{"formula": "OH-terminated amorphous SiO2 (4.1 OH nm⁻²)", "case": "band of the O-H stretch of hydrogen-bonded OH bonded to Si (the lower in wavenumber of 2 such; one mode per cell) at the reacting site after the step O-H* + SiH3(NiPr2) → O-SiH3* + HNiPr2, slab model with a cell area of 1.5 nm²", "xc": "rev-vdW-DF2", "remark": "one small patch, and a learned potential made the glass; the product may have lower forms", "bond length averaged over the stretching bonds [Å]": 0.992}
{"formula": "silicon (100)-(2×1) surface with one NH2 group and one hydrogen atom per dimer and the groups lined up on one side of the row", "case": "band of the symmetric Si-C stretch of CH3 bonded to Si (mixed with the bend of NH bonded to two Si; one mode per cell) at the reacting site after the step N-H* + SiMe3(NMe2) → N-SiMe3* + HNMe2, slab model with a cell area of 1.2 nm²", "xc": "r2SCAN+rVV10", "remark": "the product may have lower forms", "bond length averaged over the stretching bonds [Å]": 1.871, "bond-projected interatomic force constant in Cartesian coordinates [eV/Å²]": 14.5, "contrib. of named motion to band [%]": 46}
{"formula": "α-Al2O3(0001) (hydroxylated, bridging OH: 15.3 nm⁻²)", "case": "band of the Al-O stretch of OH bonded to two Al (mixed with the motion of the slab's own bonds; 2 modes per cell) at the reacting site after the step O-H* + O-HfCl3* → (O)2HfCl2* + HCl (earlier: HfCl4 binds at O-H and loses Cl as HCl), slab model with a cell area of 1.4 nm²", "xc": "rev-vdW-DF2", "remark": "the product may have lower forms", "bond length averaged over the stretching bonds [Å]": 1.826}
{"formula": "β-Si3N4(0001) with NH2 and NH coverages of 6.0 and 6.0 nm⁻²", "case": "band of the antisymmetric N-H stretch of weakly hydrogen-bonded NH2 bonded to Si (4 modes per cell) at the reacting site before the step N-H* + Hf(MeCp)2Me(OMe) → N-Hf(MeCp)2(OMe)* + CH4, slab model with a cell area of 1.5 nm²", "xc": "r2SCAN+rVV10", "bond length averaged over the stretching bonds [Å]": 1.011, "bond-projected interatomic force constant in Cartesian coordinates [eV/Å²]": 41.8, "hydrogen-bonding distance r(H···N) [Å]": 2.24}
{"formula": "otherwise H-covered Ge(110)", "case": "band of the Ge-H stretch of GeH bonded to three Ge (one mode per cell) at the reacting site before the step SiH3CH3(g) → SiH2CH3* + H* (at two bonded surface atoms (bare Ge and bare Ge)), 1.4 nm² cell", "xc": "rev-vdW-DF2", "bond length averaged over the stretching bonds [Å]": 1.566}
{"formula": "AlN(10-10) surface with each top-layer Al capped by one NH2 and each top-layer N by one H", "case": "band of the Hf-Cl stretch of Cl bonded to Hf (one mode per cell) at the reacting site after the step N-H* + HfCl4 → N-HfCl3* + HCl, slab model with a cell area of 0.9 nm²", "xc": "r2SCAN+rVV10", "remark": "the product may have lower forms", "bond length averaged over the stretching bonds [Å]": 2.355}
{"formula": "hydroxylated wurtzite ZnO(10-10), with 3.0 terminal OH, 3.0 bridging OH and 3.0 H2O per nm²", "case": "band of the O-H stretch of hydrogen-bonded OH bonded to three Zn (4 modes per cell), 1.3 nm² cell", "xc": "r2SCAN+rVV10", "bond length averaged over the stretching bonds [Å]": 0.997, "bond-projected interatomic force constant in Cartesian coordinates [eV/Å²]": 35.0, "hydrogen-bonding distance r(H···O) [Å]": 1.77}
{"formula": "H-saturated Si0.5Ge0.5(100)-(2×1) with one H per dimerized surface atom", "case": "band of the symmetric Mo-O stretch of O bonded to Mo (one mode per cell) at the reacting site after the step Si-H* + MoO2Cl2 → Si-MoO2Cl* + HCl, slab model with a cell area of 1.2 nm²", "xc": "r2SCAN+rVV10", "remark": "one random arrangement of the alloy; the product may have lower forms", "bond length averaged over the stretching bonds [Å]": 1.686, "bond-projected interatomic force constant in Cartesian coordinates [eV/Å²]": 49.1}